Computed values

Q: What does optB86b-vdW give for AgGeSiAs2P (space group P1) (remark: doubtful: it includes the strain energy of another functional's geometry)?
A: The energy of mixing ΔE_mix (reference states: AgGeSiP3 and AgGeSiAs3, both in space group Cm) is 9.279 meV per atom.

Q: What does HSE06 hybrid DFT give for triclinic AgGeSiAsP2 (space group P1)?
A: The energy of mixing ΔE_mix (reference states: AgGeSiP3 and AgGeSiAs3, both in space group Cm) is 6.821 meV per atom.